Simulation summary

According to PBEsol+U, Zn2SnSe4 (I-42m) has an electron effective mass m* of 0.15 m₀. According to DFT-r2SCAN, AuVO3 (R-3) has an electron effective mass m* of 2.59 m₀.